Calculated properties

79.5SiO2-20.5Al2O3 glass (mol%) | r²SCAN+rVV10 (remark: a learned potential made the glass) | volumetric mass density: 2.376 g/cm³ | modulus of elasticity in tension: 80.8 GPa | avg. CN of cations: 4.01 | mean bond distance: 1.667 angstrom | formation energy E_f: -2.99 eV atom⁻¹
56.2Ta2O5-43.8BaO glass (mol%) | r²SCAN+rVV10 (remark: a learned potential made the glass) | volumetric mass density: 7.147 g/cm³ | modulus of elasticity in tension: 69.6 GPa | avg. CN of cations: 6.45 | mean bond distance: 2.282 angstrom | formation energy E_f: -3.17 eV atom⁻¹